First-principles data

InGaZnO4 (amorphous, low density, 5.53 g/cm³), O atom (bonded to 1 Ga and 2 Zn at 1.84 to 1.97 Å), sample 8, generated by quenching, no defect introduced
functional: DFT-r2SCAN
remark: such values missed their lab check; a learned potential made the glass
quadrupole coupling C_Q of ¹⁷O: 5.44 MHz
field-gradient asymmetry η: 0.60